We ran r²SCAN on P on C's site with added H near the interface of SiO2 on 4H-SiC(11-20) (2.1 Å into the 4H-SiC from interface 1) (remark: one site in one model; not checked against measurements) and found that its E<sub>bind</sub>(H) w.r.t. H_i 6.8 Å into 4H-SiC, positive if bound, E<sub>F</sub> = E<sub>midgap</sub> of 4H-SiC is 2.42 eV and its hydrogen binding energy (> 0 if bound) relative to the interstitial 6.8 Å within 4H-SiC, E<sub>F</sub> at the CBM of 4H-SiC is 0.65 eV.